DFT results

C22H12S (P21) / HSE06 / computed band gap 2.49 eV
trigonal MgBiCsBr6 (#149) / HSE06 / computed band gap 4.39 eV
monoclinic NaAsTe2 (#5) / HSE06 / computed band gap 0.98 eV
rhombohedral Gd2NaF7 (#166) / HSE06 / computed band gap 8.90 eV
Sc2RhIr (P4/mmm) / r2SCAN / computed band gap 0.00 eV
Gd5Y3O12 (I212121) / HSE06 / computed band gap 5.30 eV
CaLa2S2F4 (I4/mmm) / HSE06 / computed band gap 2.66 eV
monoclinic Sc2YK3S6 (#12) / HSE06 / computed band gap 2.98 eV
orthorhombic TiCaN2 (#59) / HSE06 / computed band gap 1.84 eV
La4GeP2Se (P2/m) / HSE06 / computed band gap 0.00 eV
triclinic C18H26N2O14S2 (#2) / HSE06 / computed band gap 4.12 eV
orthorhombic TiAcAsO2 (#63) / r2SCAN / computed band gap 0.00 eV